r²SCAN+rVV10 predicts that a Cl atom (in C2H6ClSi; bonded to Si, and to Hf of the surface) of reacted SiMe2Cl2 (split into C2H6ClSi (on Hf and O) and Cl (on Hf)) on clean (-111)-oriented monoclinic HfO2 surface (coverage 0.76 per nm²) (remark: other products may be lower) has a bond distance R(Cl–Si) of 2.15 angstrom, a bond length between adsorbate Cl and surface Hf of 2.83 angstrom and a height z (z = 0 at the top heavy atom of the adsorbate-free surface) of 1.9 angstrom.
r²SCAN+rVV10 gives a Cl atom (in Cl3Si; bonded to Si; one of 3 alike) of the adsorbed product of the step Ge-H* + SiCl4 → Ge-SiCl3* + HCl on Ge(100)-(2×1), with one H on each dimer atom (coverage 0.78 per nm²) (remark: the product may have lower forms) a bond distance R(Cl–Si) of 2.06 angstrom and a height z (z = 0 at the top heavy atom of the adsorbate-free surface) of 2.0 angstrom.